First-principles data

(001)-oriented polar orthorhombic Hf$_{0.5}$Zr$_{0.5}$O$_2$ (space group Pca2_1) between short-circuited (110)-oriented molybdenum electrodes (8 cation planes thick, ordered alloy, bcc Mo strained to fit the film, abrupt single-domain model, polarization counted from cubic fluorite, with 1/2 O removed for each outermost cation at its top interface, polarized away from the top interface, at the interface that the polarization points away from) was studied in r2SCAN+rVV10 (remark: not checked against measurements), where its area-normalised count of contacts from film oxygen to electrode molybdenum equals 11.4 per nm², its closest O(film)···Mo(electrode) contact equals 2.09 Å, its average contact length d$_{avg}$ from oxygen in the film to molybdenum in the electrode equals 2.18 Å, its area-normalised count of contacts from film hafnium to electrode molybdenum equals 13.9 per nm², its closest Hf(film)···Mo(electrode) contact equals 2.78 Å and its average contact length d$_{avg}$ from hafnium in the film to molybdenum in the electrode equals 3.36 Å.